Crystal  Space group  Functional  Calculated band gap Eg [eV]
MgCdZn₂TeSe₃  Pm  evGW0@PBEsol  1.25